| Crystal | Theory | Result |
|---|---|---|
| hexagonal BN(0001)/hexagonal SrAgP(0001) | r²SCAN+rVV10 | work of separation 0.378 J/m²; shortest distance across 3.06 Å; interface dipole -0.0333 eV |
| trigonal ThCu$_2$P$_2$(10$\bar{1}$1)/hexagonal MoTe$_2$(0001) heterojunction, fit 2 | r²SCAN+rVV10 with HSE06 band edges | valence offset (film less substrate) 0.918 eV; conduction offset (film less substrate) 0.0588 eV |